Computed values

At the HSE06@PBE level, wurtzite BeO (space group P6₃mc, #186) (biaxial ε_∥ = +1%, (0001) plane) shows a calculated band gap of 9.28 eV. Experiment gives unstrained BeO (P63mc) a band gap of 10.6 eV.
At the LDA level, YSc₄N₅ (space group C2/m, #12) (biaxial ε_∥ = -2%, (001) plane) shows an energy relative to the unstrained cell of 14.20 meV/atom and a mean in-plane stress, positive in tension of -10.32 GPa.
At the SCAN level, Ag₂TaSbO₆ (space group R3̄, #148) shows a calculated band gap of 2.07 eV.
According to PBE0, Tl₂InSbS₄ (space group P4̄2m, #111) has a calculated band gap of 2.36 eV.
At the LDA level, Pb₆SSe₂Te₃ (space group C2/m, #12) (biaxial ε_∥ = +2.4%, (001) plane) (remark: doubtful: the gap is so narrow that the bands may be inverted) shows an electron effective mass of 0.11 electron masses.
According to PBE, LuNi₂B₂C (space group I4/mmm, #139) (biaxial ε_∥ = +3%, (001) plane) has a density of states within about 0.2 eV of the Fermi level of 0.446 states/eV per atom.
According to PBE, LiBiO3 (space group R-3) has a hole mass (harmonic mean over directions) of 3.931 m_e, an elastic constant C11 of 154.1 GPa, an elastic constant C12 of 71.43 GPa, an elastic constant C13 of 11.83 GPa and an elastic constant C33 of 69.05 GPa.
According to HSE06, a sheet of CdMgCl4 has a calculated band gap of 5.62 eV.
According to LDA, LiSbS₂ (space group R3̄m, #166) has a hole mass (harmonic mean over directions) of 0.860 m_e.
At the GFN1-xTB (tight binding) level, SnSiGe8C2 (space group Cm) (-1.6% biaxial strain in the (010) plane) shows a density of states within about 0.4 eV of the Fermi level of 0.347 states/eV per atom, an energy relative to the unstrained cell of 4.155 meV/atom and a mean in-plane stress, positive in tension of -2.137 GPa.
At the PBE level, NiMoAl10 (space group P312) (-1.5% biaxial strain in the (0001) plane) shows a volume of 15.1 Å³ per atom.
According to PBE+D3(BJ), trigonal Se (space group P3₂21, #154) (shear strain of +6.75% between the [11̄00] and [0001] directions) has a hole mass (harmonic mean over directions) of 0.179 m_e, an energy relative to the unstrained cell of 12.07 meV/atom and a shear stress of 2.217 GPa. Measurements on unstrained Se (trigonal, P3121) find a hole mass of 1.4 m_e (density-of-states).
According to PBE, InGaTeSe (space group P2/m, #10) (pressurized to 1 GPa) has a volume of 25.9 Å³ per atom.
At the HSEsol level, ScAlO₃ (space group R3, #146) shows a calculated smallest direct gap of 6.259 eV.
At the PBE level, InScN₂ (space group P3m1, #156) shows a volume of 15.3 Å³ per atom.
At the PBEsol level, ScBi2FeO6 (space group R3) shows a density of 7.891 g/cm³, a mean distance to the nearest neighbour of 2.060 Å, a lattice constant a of 5.644 Å, a lattice constant c of 14.07 Å and a mean distance from the Fe site to its 6 nearest neighbours of 2.049 Å.
At the PET-MAD-S 1.6 (machine-learned potential) level, TiTaRu₂ (space group P4/mmm, #123) shows a bulk modulus of 162 GPa.
According to PBEsol, WNb₂C₃ (space group P3̄m1, #164) (biaxial ε_∥ = -1%, (0001) plane) has a density of states within about 0.2 eV of the Fermi level of 0.412 states/eV per atom.
At the PBEsol level, ScGa₃B₃ (space group R3m, #160) shows a formation energy of 0.27 eV per atom.
At the MACE-MPA-0 (machine-learned potential) level, Ta2Si3C5 (space group P3m1) shows a formation energy of -0.10 eV per atom.
According to AM05, Hf₃SnO₈ (space group P4̄m2, #115) (pressurized to 12 GPa) has a calculated band gap of 2.68 eV.
According to MACE-MPA-0 (machine-learned potential), PtPdSi₂ (space group Cc, #9) (biaxial ε_∥ = +3%, (010) plane) has an energy relative to the unstrained cell of 17.04 meV/atom and a mean in-plane stress, positive in tension of 5.801 GPa.
According to PBEsol, Sc3InN4 (space group P4/mmm) (+2% uniaxial strain along [100]) has a lowest optical phonon at the zone centre (negative if imaginary) of 116.3 cm⁻¹.
At the PBE level, a 2D sheet of SnSe₂ shows a mean distance to the nearest neighbour of 2.741 Å, a height between the outermost atoms of 3.188 Å, a lattice constant a of 3.862 Å and a mean distance from the Sn site to its 6 nearest neighbours of 2.741 Å.